Simulation summary

With HISS+SOC, we obtain for the (010) surface plane of orthorhombic intermetallic Ru$_2$PtCuAl$_2$ in Cmmm (12.6 Å thick) a near-Fermi-level density of states (DOS, window half-width ≈ 0.2 eV) of 0.419 states/eV per atom.
Calculations on the (11-20) surface plane of hexagonal intermetallic Cu$_6$InSn in P-6m2 (8.1 Å thick) with HSE06 (remark: doubtful) yield a near-Fermi-level density of states (DOS, window half-width ≈ 0.2 eV) of 0.241 states/eV per atom.